When trigonal Ta₄Sr₅O₁₅ (space group P3̄m1) is calculated with r²SCAN+rVV10, the elongation of the equilibrium shape is 1, the flatness of the equilibrium shape is 1.21, the share of the equilibrium shape on its main form of face is 29 %, the mean surface energy of the equilibrium shape is 1.32 J/m², the formation energy of a 5 nm particle is -3.236 eV per atom and the sphericity of the equilibrium shape is 0.95.
We ran r2SCAN on orthorhombic Sc₄LaS₆ (space group Cmcm) and found that its elongation of the equilibrium shape is 1.1, its flatness of the equilibrium shape is 1.03, its share of the equilibrium shape on its main form of face is 38 %, its mean surface energy of the equilibrium shape is 0.74 J/m², its formation energy of a 5 nm particle is -2.126 eV per atom and its sphericity of the equilibrium shape is 0.90.
We ran r2SCAN on hexagonal Co₅Si₃ (space group P6₃/mcm) and found that its elongation of the equilibrium shape is 1, its flatness of the equilibrium shape is 1.17, its mean surface energy of the equilibrium shape is 1.87 J/m², its formation energy of a 5 nm particle is -0.152 eV per atom and its sphericity of the equilibrium shape is 0.96.
When orthorhombic Ta₈SbSe (space group Pmma) is calculated with r2SCAN, the elongation of the equilibrium shape is 1.01, the flatness of the equilibrium shape is 21.95, the share of the equilibrium shape on its main form of face is 92 % and the sphericity of the equilibrium shape is 0.28.
When TiTaN2 (space group P4/mmm) is calculated with r2SCAN, the elongation of the equilibrium shape is 1.1, the flatness of the equilibrium shape is 1, the share of the equilibrium shape on its main form of face is 69 %, the mean surface energy of the equilibrium shape is 1.39 J/m², the formation energy of a 5 nm particle is -1.367 eV per atom and the sphericity of the equilibrium shape is 0.81.
We ran r²SCAN+rVV10 on tetragonal Co₃ZrMgCaNaSi₃ (space group P4mm) and found that its elongation of the equilibrium shape is 1, its flatness of the equilibrium shape is 5.67, its share of the equilibrium shape on its main form of face is 74 %, its mean surface energy of the equilibrium shape is 0.65 J/m², its formation energy of a 5 nm particle is -0.363 eV per atom and its sphericity of the equilibrium shape is 0.59.
When tetragonal NbCu₆O₈ (space group I422) is calculated with r2SCAN, the elongation of the equilibrium shape is 1, the flatness of the equilibrium shape is 1.08, the share of the equilibrium shape on its main form of face is 68 %, the mean surface energy of the equilibrium shape is 0.48 J/m², the formation energy of a 5 nm particle is -1.067 eV per atom and the sphericity of the equilibrium shape is 0.91.
When trigonal LiAsTeO₆ (space group P312) is calculated with r2SCAN, the elongation of the equilibrium shape is 1, the flatness of the equilibrium shape is 3.8, the share of the equilibrium shape on its main form of face is 56 %, the mean surface energy of the equilibrium shape is 0.54 J/m², the formation energy of a 5 nm particle is -1.308 eV per atom and the sphericity of the equilibrium shape is 0.71.
When monoclinic SnHgCu₂Se₂S₂ (space group C2) is calculated with r²SCAN+rVV10, the elongation of the equilibrium shape is 1, the flatness of the equilibrium shape is 1.18, the share of the equilibrium shape on its main form of face is 21 %, the mean surface energy of the equilibrium shape is 0.53 J/m², the formation energy of a 5 nm particle is -0.258 eV per atom and the sphericity of the equilibrium shape is 0.95.
We ran r²SCAN+rVV10 on CdZnSe2 (space group P-4m2) and found that its elongation of the equilibrium shape is 1, its flatness of the equilibrium shape is 1.02, its share of the equilibrium shape on its main form of face is 67 %, its mean surface energy of the equilibrium shape is 0.50 J/m², its formation energy of a 5 nm particle is -0.659 eV per atom and its sphericity of the equilibrium shape is 0.91.
When orthorhombic Pb₂Cu₅Ni₁₀V₃ (space group Amm2) is calculated with r2SCAN, the elongation of the equilibrium shape is 1, the flatness of the equilibrium shape is 7.9, the share of the equilibrium shape on its main form of face is 81 %, the mean surface energy of the equilibrium shape is 0.58 J/m², the formation energy of a 5 nm particle is 0.001 eV per atom and the sphericity of the equilibrium shape is 0.50.
We ran r²SCAN+rVV10 on triclinic Ag₁₇Cu₃ (space group P1) and found that its elongation of the equilibrium shape is 1.02, its flatness of the equilibrium shape is 1, its share of the equilibrium shape on its main form of face is 15 %, its mean surface energy of the equilibrium shape is 1.28 J/m², its formation energy of a 5 nm particle is 0.220 eV per atom and its sphericity of the equilibrium shape is 0.94.
We ran r2SCAN on Sc6VO12 (space group R-3) and found that its elongation of the equilibrium shape is 1.07, its flatness of the equilibrium shape is 1, its share of the equilibrium shape on its main form of face is 48 %, its mean surface energy of the equilibrium shape is 0.83 J/m², its formation energy of a 5 nm particle is -3.355 eV per atom and its sphericity of the equilibrium shape is 0.91.
When AlB2 (space group P6/mmm) is calculated with r2SCAN, the elongation of the equilibrium shape is 1, the flatness of the equilibrium shape is 1.56, the share of the equilibrium shape on its main form of face is 44 %, the mean surface energy of the equilibrium shape is 1.45 J/m², the formation energy of a 5 nm particle is 0.055 eV per atom and the sphericity of the equilibrium shape is 0.92.
We ran r2SCAN on orthorhombic Ru₇TiO₁₆ (space group Immm) and found that its elongation of the equilibrium shape is 1.21, its flatness of the equilibrium shape is 1.06, its mean surface energy of the equilibrium shape is 1.31 J/m², its formation energy of a 5 nm particle is -1.320 eV per atom and its sphericity of the equilibrium shape is 0.88.
When triclinic ordered Ga₁.₇₅Al₀.₂₅O₃ (space group P1̄) is calculated with r2SCAN, the elongation of the equilibrium shape is 1.19, the flatness of the equilibrium shape is 1.48, the share of the equilibrium shape on its main form of face is 43 %, the mean surface energy of the equilibrium shape is 0.97 J/m², the formation energy of a 5 nm particle is -2.146 eV per atom and the sphericity of the equilibrium shape is 0.81.
We ran r2SCAN on tetragonal Ga₂Co₃Fe (space group P4/mmm) and found that its elongation of the equilibrium shape is 1.05, its flatness of the equilibrium shape is 1, its mean surface energy of the equilibrium shape is 1.97 J/m², its formation energy of a 5 nm particle is -0.019 eV per atom and its sphericity of the equilibrium shape is 0.93.
When orthorhombic ZrSc₄N₅ (space group Immm) is calculated with r²SCAN+rVV10, the elongation of the equilibrium shape is 1, the flatness of the equilibrium shape is 1, the share of the equilibrium shape on its main form of face is 67 %, the mean surface energy of the equilibrium shape is 1.67 J/m², the formation energy of a 5 nm particle is -2.069 eV per atom and the sphericity of the equilibrium shape is 0.81.
When tetragonal BiMgCa (space group I4/mmm) is calculated with r²SCAN+rVV10, the elongation of the equilibrium shape is 1, the flatness of the equilibrium shape is 1.34, the share of the equilibrium shape on its main form of face is 33 %, the mean surface energy of the equilibrium shape is 0.68 J/m², the formation energy of a 5 nm particle is -0.568 eV per atom and the sphericity of the equilibrium shape is 0.90.
We ran r²SCAN+rVV10 on tetragonal Ga₂La₄O (space group I4/mmm) and found that its elongation of the equilibrium shape is 1, its flatness of the equilibrium shape is 1.07, its share of the equilibrium shape on its main form of face is 26 %, its mean surface energy of the equilibrium shape is 0.93 J/m², its formation energy of a 5 nm particle is -1.040 eV per atom and its sphericity of the equilibrium shape is 0.96.
When rhombohedral CuGdO₃ (space group R3̄c) is calculated with r²SCAN+U+rVV10, the elongation of the equilibrium shape is 1, the flatness of the equilibrium shape is 1.06, the share of the equilibrium shape on its main form of face is 47 %, the mean surface energy of the equilibrium shape is 1.52 J/m², the formation energy of a 5 nm particle is -2.096 eV per atom and the sphericity of the equilibrium shape is 0.93.
We ran r2SCAN on orthorhombic Ir₃La₆O (space group Cmc2₁) and found that its elongation of the equilibrium shape is 1.03, its flatness of the equilibrium shape is 1.15, its share of the equilibrium shape on its main form of face is 31 %, its mean surface energy of the equilibrium shape is 0.81 J/m², its formation energy of a 5 nm particle is -1.007 eV per atom and its sphericity of the equilibrium shape is 0.95.
We ran r2SCAN on Hf6Zr3N (space group Cmc21) and found that its elongation of the equilibrium shape is 1.1, its flatness of the equilibrium shape is 1, its mean surface energy of the equilibrium shape is 1.99 J/m², its formation energy of a 5 nm particle is -0.095 eV per atom and its sphericity of the equilibrium shape is 0.96.
We ran r2SCAN on monoclinic CoLi₂N (space group C2/m) and found that its elongation of the equilibrium shape is 1.63, its flatness of the equilibrium shape is 1.11, its share of the equilibrium shape on its main form of face is 34 %, its mean surface energy of the equilibrium shape is 0.71 J/m², its formation energy of a 5 nm particle is -0.266 eV per atom and its sphericity of the equilibrium shape is 0.86.